With DFT (r2SCAN), we obtain for ThCr2Si2-type Co2PuSi2 a D_calc of 9.47 g/cm^3, a decomposition energy (negative if stable) of -102 meV per atom, a cohesive energy (E_coh) of 5.04 eV per atom and an electronic DOS g(EF) of 0.28 per eV per atom.